First-principles data

[r²SCAN] Y2RhGa8 (P4/mmm): ħω_p (intraband, unscreened) = 5.31 eV, smallest eigenvalue of the unscreened plasma frequency tensor = 3.73 eV, ħω of the lowest plasmon = 14.42 eV, localised surface plasmon Q factor (−ε_1/ε_2) for 633 nm light = 0.27, percentage of solar radiation absorbed by an opaque slab = 34 %, T_vis of a 10 nm film = 17 %
[r²SCAN] Sc2Pd2Si (C2/c): ħω_p (intraband, unscreened) = 2.44 eV, smallest eigenvalue of the unscreened plasma frequency tensor = 2.09 eV, ħω of the lowest plasmon = 14.30 eV, localised surface plasmon Q factor (−ε_1/ε_2) for 633 nm light = 0.22, percentage of solar radiation absorbed by an opaque slab = 44 %, T_vis of a 10 nm film = 31 %
[r²SCAN] YRuIrP2 (I-4m2): ħω_p (intraband, unscreened) = 4.51 eV, smallest eigenvalue of the unscreened plasma frequency tensor = 3.88 eV, ħω of the lowest plasmon = 20.03 eV, percentage of solar radiation absorbed by an opaque slab = 47 %, T_vis of a 10 nm film = 30 %, width of the hyperbolic region = 0.00 eV
[r²SCAN] Sc3GeN (P4/mbm): ħω_p (intraband, unscreened) = 3.08 eV, ħω of the lowest plasmon = 15.38 eV, percentage of solar radiation absorbed by an opaque slab = 56 %, T_vis of a 10 nm film = 41 %, width of the hyperbolic region = 0.00 eV, mean imaginary part of the interband dielectric function from 800 to 2500 nm = 18